At the HSE06 level, MnTcCl6 [C2, no. 5] shows a calculated band gap of 2.60 eV.

At the r²SCAN level, ScNi2B2 [I4/mmm, no. 139] shows a ρλ along the worst axis of 11.8 ×10⁻¹⁶ Ω m² and a current spin polarization of -15 %.

At the r²SCAN+rVV10 level, C16H12N4O4Zn [C2/c, no. 15] shows a ΔE(VB1–VB2) of 0.00 eV.

At the r²SCAN+U level, Rb2CrCl5·H2O [Pnma, no. 62] shows a maximum local spin magnetic moment μ_spin within a sphere of 2.53 Bohr magnetons and an energy of the most stable non-altermagnetic spin configuration with respect to the most stable altermagnetic one of -0.4 meV per magnetic atom.